Computed values

## Cs2O in Pnma
DFT (r2SCAN) results
computed Eg: 2.16 eV
measured: Cs2O (R-3m): band gap 2.0 eV (n-type)

## lead titanium oxide in No. 160, on the lattice of PbHfO3
TASK results
computed Eg: 3.51 eV

## C6H8F4Hg2N2 in No. 2
r2SCAN+D3(BJ) results
computed Eg: 2.77 eV

## CuIn3Sb2S2 in No. 115
SG4 results
computed Eg: 0.00 eV

## Cd5S3SeTe in No. 160, at 8 GPa
DFT (r2SCAN) results
computed Eg: 0.00 eV

## Ge3Cl4Br2 in No. 164, on the lattice of Sn3Cl4Br2
DFT (LDA) results
computed Eg: 1.90 eV

## BiTl2FeO6 in No. 1, spins up-up-down
hybrid DFT (HSE06) results
computed Eg: 1.69 eV

## InMnGaCl6 in P312
hybrid DFT (HSE06) results
computed Eg: 2.90 eV

## LuScH4F2 in No. 139
hybrid DFT (HSE06) results
computed Eg: 3.86 eV

## Hg3BeS2Se2 in No. 35
B1WC results
computed Eg: 0.94 eV

## In2GaTeSe2 in No. 8, -3% uniaxial strain along [100], other dimensions held
HSE06+D3 results
computed Eg: 1.47 eV

## Ba3Si2Ge2 in No. 71
hybrid DFT (HSE06) results
computed Eg: 0.00 eV